Calculated properties

At the HSE12s+SOC level, Pt2HfSe5Te (P3m1) ((0001) plane strained biaxially by -0.75%) shows an electronic DOS in a window of about ±0.2 eV centered on the Fermi energy of 0.071 states/eV per atom.